Q: What does r²SCAN give for Ho3Mg2Sb4 in R-3m (element: Mg)?
A: The mean screening shift of the Mg 2p3/2 core level is 0.34 eV.